{"compound": "4H-SiC", "space_group": "P63mc", "system": "interstitial Mo, 4H polytype, charge +3, spin 3/2, about C3v symmetry, nucleus: Si with 4 C at 1.87 to 1.88 Å, 3.97 Å from the atom with the most spin, mean of 3 alike", "method": "hybrid DFT (HSE06)", "remark": "the ground state is unsure", "atomic spin population (Voronoi partitioning) [electrons]": 0.008, "l = 0 projected spin population in the atom's PAW sphere [electrons]": -0.002, "p-orbital spin population in the atom's PAW sphere [electrons]": -0.006, "d contribution to the site's PAW-sphere spin magnetisation [electrons]": 0.007}
{"compound": "reaction AlH(CH3)2* → Al(CH3)2* + H* on Al-terminated θ-CuAl2(001) precovered with 2.2 Me-amd per nm²", "system": "1.83 nm² cell, Me-amd: N,N'-dimethylacetamidinate", "method": "harmonic transition-state theory on r²SCAN+rVV10//rev-vdW-DF2", "remark": "the same calculation in rev-vdW-DF2 missed its lab check on clean surfaces' barriers; the layer has a lower arrangement that the search missed", "log10 kf(200 °C) in s⁻¹": 5.7, "log10 kf(300 °C) in s⁻¹": 6.9, "log10 kf(400 °C) in s⁻¹": 7.8, "log10 of the reverse rate constant in s⁻¹ at 300 °C, per site at unit coverages": 11.2, "log10 of the reactive uptake coefficient at 300 °C, excluding site blocking by the layer": 0.0}
{"compound": "cubic gallium arsenide", "system": "(Va_Ga + Sn_Ga) complex, charge 0, spin 1, about Cs symmetry, nucleus: As with 3 Ga at 2.44 to 2.46 Å, with the most spin", "method": "PBEsol on HSE06 geometries", "remark": "probably depends on the cell's size; rough, as it's sensitive to the k-mesh", "eQV_zz/h at the ⁷⁵As nucleus [MHz]": 19.8}
{"compound": "bare W(110)", "system": "C atom (bonded to H, 2 C and Ru, and to W of the surface) of intact adsorbed (2,4-dimethylpentadienyl)(ethylcyclopentadienyl)ruthenium, coverage 0.88 per nm²", "method": "r²SCAN+rVV10", "remark": "partly dissociated, with a bond stretched by over 18%", "bond length d(C-H) [Å]": 1.14, "shortest C–C bond [Å]": 1.44, "longest C–C bond [Å]": 1.45, "bond length d(C-Ru) [Å]": 2.19, "distance from adsorbate C to the bonded surface W atom [Å]": 2.41, "perpendicular height above the outermost heavy atom of the adsorbate-free substrate [Å]": 2.5}
{"compound": "zincblende gallium phosphide", "space_group": "F-43m", "system": "Hf_Ga, spin-polarized, total moment 0 μB at charge state +1 and 1 μB at charge state 0", "method": "DD-r²SCAN", "configuration coordinate displacement ΔQ for the +1/0 transition [amu^½ Å]": 1.16, "maximum atomic displacement between charge states +1 and 0 [Å]": 0.03}
{"compound": "Pt", "space_group": "Fm-3m", "system": "interstitial He at the coherent twin boundary on (111)", "method": "DFT (r2SCAN)", "remark": "not checked against measurements", "E_seg at the most favorable fault site, negative for attraction to the fault [eV]": -0.630}
{"compound": "a-In–Ga–Zn–O with cation ratio In:Ga:Zn = 2:1:3", "system": "O atom (bonded to 2 In and 2 Zn at 1.99 to 2.18 Å) (the lower in coupling of 2 such), sample 4, generated by quenching, no defect introduced", "method": "LAK on r²SCAN geometries", "remark": "such values missed their lab check; a learned potential made the glass; the sign means little, as η is near 1", "C_Q(¹⁷O) [MHz]": 2.65}
{"compound": "α-cristobalite SiO2(101) with 4.9 single silanols per nm²", "system": "loss peak (mostly the umbrella of CH3 bonded to Si) in the infrared difference spectrum (after less before, reacting groups only, field normal to the surface, 20 cm-1 line width) of the step O-SiMe3* + Al2Me6 → O-Al2Me5* + SiMe4 (earlier: SiMe3(NMe2) binds at O-H and loses NMe2 as HNMe2), 1.6 nm² cell", "method": "r²SCAN+rVV10", "remark": "such values missed their lab check in r2SCAN+rVV10; the product may have lower forms", "harm. freq. [cm-1]": 1274}
{"compound": "sinoite (disilicon dinitride oxide)", "system": "(C_N + Al_Si) complex, q = 0", "method": "DFT (r2SCAN)", "remark": "such values missed their lab check", "Si 2p EB(defective) − EB(pristine) in the initial-state picture for an atom 3.6 Å from the defect centre [eV]": -0.16, "N 1s EB(defective) − EB(pristine) in the initial-state picture for an atom 3.7 Å from the defect centre [eV]": 0.47, "N 1s EB(defective) − EB(pristine) in the initial-state picture for an atom 3.8 Å from the defect centre [eV]": 0.16}
{"compound": "rupture of the silicon–carbon bond of the low-k organosilicate model compound Si(OH)3-CH3 by HF in an aqueous medium", "system": "4 additional explicit water molecules, 1 M etchant, associative mechanism", "method": "ωB97M-V/SMD//B3LYP-D4", "remark": "this method missed its lab check", "ΔGRC relative to isolated reactants (T = 25 °C) [kJ/mol]": 21.2, "first transition-state Gibbs energy referenced to infinitely separated reactants (silicon–fluorine bond formation and 2 hydrogen transfers, 25 °C) [kJ/mol]": 66.9, "Gibbs free energy of the intermediate (adduct) relative to the separated reactants at 25 °C [kJ/mol]": 28.6, "second transition-state free energy at 25 °C for silicon–carbon bond cleavage with 4 hydrogen transfers, referenced to infinitely separated reactants [kJ/mol]": 167.6, "G(product complex) − G(separated reactants) at 25 °C [kJ/mol]": -91.1}
{"compound": "amorphous indium zinc oxide with an atomic In:Zn ratio of 1:5", "system": "Zn atom (neighbours O at 1.90, 1.93 and 2.01 Å; H at 1.82 Å; nearest metal Zn at 2.85 Å; 1.82 Å from the defect) at an O vacancy holding one H (charge +1; as H on metal; the missing O was bonded to 2 In and 2 Zn; nearest metals Zn at 2.0 Å, In at 2.2 Å, Zn at 2.3 Å, In at 2.4 Å and In at 2.8 Å)", "method": "HSE06 on r²SCAN geometries", "remark": "such values missed their lab check; a learned potential made the glass", "nuclear quadrupole coupling constant C_Q of ⁶⁷Zn [MHz]": -27.1, "electric field gradient asymmetry parameter": 0.47}
{"compound": "a bilayer of SnSSe (Se-Sn-S from the bottom) on HfSe2 in AbC BaC stacking", "system": "sites lettered from the bottom, anions in capitals, strained to a common lattice", "method": "rev-vdW-DF2", "remark": "not checked against measurements; sensitive to the choice of valence shells", "total energy relative to the AbC AcB stacking [meV per unit cell]": 14.90, "distance from the top atomic plane of the lower layer to the bottom atomic plane of the upper layer [Å]": 3.136}
{"compound": "gas-phase dissociative ionization e⁻ + Ru(vtms)(CO)3 → Ru(vtms)(CO)2⁺ + CO + 2 e⁻", "system": "vtms: vinyltrimethylsilane", "method": "r²SCAN-D4//ωB97X-D3(BJ)", "remark": "not checked against measurements", "thermodynamic threshold (T = 0 K) [eV]": 8.39}
{"compound": "N(CH3)2 elimination from surface Al(N(CH3)2)3 leaving Al(N(CH3)2)2* and adsorbed N(CH3)2 on Al-terminated NiAl(100)", "method": "harmonic transition-state theory on rev-vdW-DF2", "remark": "this method missed its lab check on barriers", "log10 kf(200 °C) in s⁻¹": 6.6, "log10 kf(300 °C) in s⁻¹": 7.8, "log10 kf(400 °C) in s⁻¹": 8.6, "log10 of the reverse rate constant in s⁻¹ at 300 °C, per site at unit coverages": 5.5, "reactive sticking coefficient at 300 °C (log10)": 0.0}
{"compound": "defect-free freestanding graphene with one S atom on it", "method": "r²SCAN+rVV10", "remark": "r2SCAN+rVV10 missed the one such barrier measured; bonds of the sheet break open; the atom probably desorbs more easily than it passes", "energy barrier from its landing spot through the sheet to the opposite side [eV]": 9.58}
{"compound": "short-circuited capacitor of tetragonal P4mm PbZr0.5Ti0.5O3(001) with TiN(001) electrodes", "system": "17 cation planes thick, ending in PbO, ordered alloy, rock-salt TiN strained to fit the film, abrupt single-domain model", "method": "r²SCAN+rVV10", "remark": "not checked against measurements; the electrode is strained by up to 5.5%; a band edge is near the Fermi level in r2SCAN+rVV10, so carriers may spill into the film", "Pz(film center)/Pz(bulk) [%]": 105}
{"compound": "aqueous Ti-O scission with OH⁻ as the etching species (TiF3-OTi(OH)3 cluster for TiO2)", "system": "hydrolysis reaction, 3 additional explicit waters, etchant concentration 1 mol/L", "method": "r²SCAN-D4/SMD//B3LYP-D4", "remark": "this method missed its lab check; includes the metal's uptake of water; the metal may hold too few waters; forms with a further bridge, which can be much lower, were left out", "ΔGRC relative to isolated reactants (T = 25 °C) [kJ/mol]": -89.3, "G(product complex) − G(separated reactants) at 25 °C [kJ/mol]": -69.1}
{"compound": "breaking of the Si-O bond by H2O attack on Si(CH3)(OH)2-OH (a molecular model of low-k organosilicate) in aqueous media", "system": "extra explicit H2O: 3, medium: pure water, mechanism: associative", "method": "PBE0-D3(BJ)/SMD//B3LYP-D4", "remark": "this method missed its lab check", "ΔGRC relative to isolated reactants (T = 25 °C) [kJ/mol]": 9.0, "Gibbs free energy of the intermediate (adduct) relative to the separated reactants at 25 °C [kJ/mol]": 110.4, "G(product complex) − G(separated reactants) at 25 °C [kJ/mol]": 8.4}
{"compound": "Y-substituted m-phase ZrO2 (P21/c) with an Y cation fraction of 12.5% and a compensating O-vacancy fraction of 3.12%", "system": "epitaxially strained to the (001) plane of the polar phase at 0% biaxial strain, in its own lowest-energy orientation, single Zr28Y4O62 SQS", "method": "DFT (PBEsol)", "remark": "not checked against measurements", "shortest pseudocubic lattice parameter [Å]": 5.090, "intermediate pseudocubic lattice constant [Å]": 5.268, "longest pseudocubic lattice parameter [Å]": 5.323}
{"compound": "AbC CaB-stacked SnSSe on PtSe2, with SnSSe ordered Se-Sn-S from the bottom", "system": "sites labeled bottom to top, uppercase for anions and lowercase for cations, strained to the same lattice parameter", "method": "optB86b-vdW", "remark": "not checked against measurements; sensitive to the choice of valence shells", "ΔE_stack vs. AbC AbC [meV per unit cell]": 101.49, "distance from the top atomic plane of the lower layer to the bottom atomic plane of the upper layer [Å]": 3.700}
{"compound": "V on Zr's site in amorphous Ni50Zr50", "system": "mean over sites", "method": "DFT (r2SCAN)", "remark": "not checked against measurements; a learned potential made the glass; only 2 sites gave a value", "substitutional energy with respect to bulk vanadium and bulk zirconium [eV]": 0.45}
{"compound": "ordered AlSb0.125As0.875", "space_group": "F-43m", "system": "Ge_Al, ordered-alloy host, Wyckoff position 16e, coordinated by 3 As and 1 Sb (mean bond length 2.49 Å), elemental reservoirs", "method": "hybrid DFT (HSE06)", "remark": "not checked against measurements", "ΔHf (EF = E_VBM + Eg/2) [eV]": 1.19, "preferred defect charge q with the electron chemical potential at mid-gap [e]": 1, "formation energy (charge +1, Fermi level at VBM) [eV]": 0.36, "formation energy (charge 0, Fermi level at VBM) [eV]": 1.93}
{"compound": "(0001) surface of β-Si3N4 covered with NH2 (6.0 nm⁻²) and NH (6.0 nm⁻²)", "system": "reaction N-H* + N-Sn(NMe2)3* → (N)2Sn(NMe2)2* + HNMe2 (later ligand exchange; following N-H* + Sn(NMe2)4 → N-Sn(NMe2)3* + HNMe2; the grafted Sn is bonded to one NH of the surface), slab area 1.50 nm² per cell", "method": "rev-vdW-DF2//r²SCAN+rVV10", "remark": "not checked against measurements; may be largely strain", "reaction energy to the separated products [eV]": 0.52, "reaction energy excluding product desorption [eV]": 0.23, "energy required to desorb the gaseous product [eV]": 0.29}
{"compound": "theta-alumina", "system": "N_O, O site in a shell of 3 Al, mean radius 1.79 Å, charge states 0 and -1 with net moments of 1 μB and 0 μB respectively, the -1 state being metastable", "method": "HISS", "configuration coordinate displacement ΔQ for the 0/-1 transition [amu^½ Å]": 1.35, "maximum atomic displacement between charge states 0 and -1 [Å]": 0.14}
{"compound": "aqueous conversion of [Ca(C6H5O7)(OH)(H2O)3]²⁻ (distorted capped trigonal prismatic, singlet, ligand bound by 1 alcohol OH and 2 carboxyl O, protonated at coordinated alcohol O) to [Ca(C6H4O7)(H2O)5]²⁻ (capped trigonal prismatic, singlet, ligand bound by 1 alcohol O and 1 carboxyl O)", "system": "balanced by liquid water; ligand, in any protonation state: citrate", "method": "r²SCAN-D4/SMD//B3LYP-D4 with no outer waters", "remark": "not checked against measurements", "standard Gibbs energy difference (products − reactants) at 25 °C [kJ/mol]": 26.4}
{"compound": "reaction HCOOH* → HCO* + OH* on Ir(111) precovered with 1.9 hfac per nm²", "system": "1.61 nm² cell, hfac: hexafluoroacetylacetonate", "method": "rev-vdW-DF2", "remark": "this method missed its lab check on clean surfaces' barriers", "activation energy from the adsorbed reactant [eV]": 0.48}
{"compound": "fluorinated monoclinic HfO2(-111), with 18.3 F per nm²", "system": "surface Hf atom (bonded to 4 F and 4 O; 2.2 Å below the adsorbate-free surface's top heavy atom) beside intact adsorbed SiHMe3, coverage 0.76 per nm²", "method": "r²SCAN on r²SCAN+rVV10 geometries", "remark": "the surface is metastable, as it has a lower form; a bond of the surface opens", "net Bader charge of the hafnium atom in the ground state [e]": 2.73, "Bader charge on Hf in the core-hole state, including the charge of the hole [e]": 2.92}
{"compound": "h-boron nitride", "system": "(Mg_B + Mg_B) complex, defect charge -2, lattice constants taken from experiment", "method": "DFT (r2SCAN)", "remark": "such values missed their lab check", "initial-state N 1s core-level binding-energy shift relative to the perfect crystal (single atom 3.1 Å from the defect center, lower value of the 2 inequivalent sites at that distance) [eV]": -3.47, "initial-state N 1s core-level binding energy shift relative to the pristine crystal for an atom 3.1 Å from the defect center (higher value of 2 inequivalent site types at that distance) [eV]": -1.71, "N 1s EB(defective) − EB(pristine) in the initial-state picture for an atom 3.6 Å from the defect centre [eV]": -2.00}
{"compound": "dissociation of adsorbed MoF5 into adsorbed MoF4 and F on the Mo-covered, Si-terminated Mo3Si(110) surface (17.7 Mo nm⁻²)", "system": "cell cross-section 1.35 nm^2", "method": "harmonic transition-state theory on optB88-vdW//rev-vdW-DF2", "remark": "the same calculation in rev-vdW-DF2 missed its lab check on clean surfaces' barriers; may be too fast, as any rise to the separated fragments isn't counted; further bonds break past the saddle", "reactive sticking coefficient at 300 °C (log10)": 0.0}
{"compound": "Ni at the Ru(0001)/TiN(111) coincidence interface with N-terminated TiN", "system": "area per solute 1.01 nm², supercell with 16:13 surface cells, rotation angle 13.9°, in-plane strains in TiN of 0.3% and 0.3%", "method": "RPBE", "remark": "the same calculation in r2SCAN missed its lab check; an idealized interface, with no sites tried inside the TiN", "Rice-Wang change in work of separation per solute atom, solute on the TiN fracture surface (negative if embrittling) [eV]": 0.26}
{"compound": "TiTaN2", "space_group": "I41/amd", "system": "In_Ti, ordered alloy", "method": "RPBE on r²SCAN geometries", "remark": "not checked against measurements", "dissolution energy of In with elemental bulk In and Ti as reference states [eV]": 5.60}
{"compound": "HfO2 (polar orthorhombic, No. 29) doped with Al and W on 12.5% and 6.25% of the cation sites respectively", "system": "fully relaxed, single Hf26Al4W2O64 SQS", "method": "r²SCAN+rVV10", "average QTAIM atomic charge of Al [e]": 2.60, "average QTAIM atomic charge of Hf [e]": 2.73, "average QTAIM atomic charge of W [e]": 3.12, "average QTAIM atomic charge of O [e]": -1.37}